Calculated properties

Compound	Space group	System	Theory	Result	measured
triclinic CoKO2	P1, triclinic	-	DFT-r2SCAN	shear modulus G 17 GPa; Young's modulus 43 GPa	-
cubic PbPd3	Pm-3m, cubic	-	DFT-r2SCAN	crystallographic density Dx 12.96 g cm⁻³; signed distance to the hull of all other phases (positive above) -64 meV/atom; E_coh per atom 4.10 eV atom⁻¹; DOS at the Fermi level 0.17 per eV per atom	density = 13.32 g/cm³ (synthetic)
tetragonal Ca2H5LiRh	P4/mmm, tetragonal	-	DFT-r2SCAN	magnetic moment per atom 0.00 μ_B/atom	-
orthorhombic FeIrMn	Imm2, orthorhombic	-	DFT-r2SCAN	crystallographic density Dx 12.37 g cm⁻³; E_coh per atom 5.23 eV atom⁻¹; DOS at the Fermi level 0.41 per eV per atom	-
orthorhombic AuBiCs2	Cmcm, orthorhombic	-	TASK	calculated difference between the minimum direct gap and the fundamental gap with the TASK functional 0.09 eV	-
tetragonal Ir2Si3	P-4c2, tetragonal	-	DFT-r2SCAN	crystallographic density Dx 10.82 g cm⁻³; signed distance to the hull of all other phases (positive above) 325 meV/atom; E_coh per atom 6.01 eV atom⁻¹; DOS at the Fermi level 0.45 per eV per atom	-
tetragonal CdHoMnO6Sc	P4/nmm, tetragonal	-	r²SCAN+U	cell volume per atom 11.3 A^3/atom	-
LaRhB	Cmmm	-	DFT-r2SCAN	magnetic moment per atom 0.00 μ_B/atom	-
V3Mn2Fe	P-3m1	-	DFT-r2SCAN	shear modulus G 91 GPa; Young's modulus 210 GPa	-
hexagonal AgNbO4Sr	P-6c2, hexagonal	-	DFT-r2SCAN	E_form -2.43 eV atom⁻¹	-
monoclinic CaSe3Zr	P2_1/m, monoclinic	-	DFT-r2SCAN	crystallographic density Dx 4.34 g cm⁻³; signed distance to the hull of all other phases (positive above) 66 meV/atom; E_coh per atom 4.88 eV atom⁻¹	-
cubic Co6La12Sn	Im-3, cubic	-	DFT-r2SCAN	cell volume per atom 27.9 A^3/atom	-
trigonal LaMnO6Ru	P312, trigonal	-	DFT-HSE06	calculated direct band gap 2.68 eV	-
tetragonal IrO2	P4_2/mnm, tetragonal	plane: (0 0 1), along: 1 0 0	DFT-PBEsol	ideal shear strength 35.3 GPa; shear strain corresponding to the ideal shear strength 35 %	-
tetragonal Mo5P3	I4/mcm, tetragonal	-	r²SCAN+rVV10	crystallographic density Dx 8.60 g cm⁻³; signed distance to the hull of all other phases (positive above) 165 meV/atom; E_coh per atom 5.46 eV atom⁻¹; DOS at the Fermi level 0.73 per eV per atom	-
orthorhombic AgHg2Pu5	Cmmm, orthorhombic	-	DFT-r2SCAN	crystallographic density Dx 13.57 g cm⁻³; signed distance to the hull of all other phases (positive above) -6 meV/atom; E_coh per atom 2.72 eV atom⁻¹; DOS at the Fermi level 1.46 per eV per atom	-